Co2N (space group Pn-3m), double counting: fixed, bands: pbesol, kelvin: 600 | PBEsol+DMFT at 600 K with a fixed double counting | magnetic-ion character at the poorer band edge in DMFT, set to 0 if gapless or if a wide band determines the gap: 0.00 %
DyAl2PBr6 (space group Cmcm) | r2SCAN+rVV10 | volume per atom: 33.8 Å3/atom